First-principles data

1. MnN$_{2}$ (Pa$\bar{3}$), spin-restricted: DFT (r2SCAN) cell volume per atom 8.1 Å³ per atom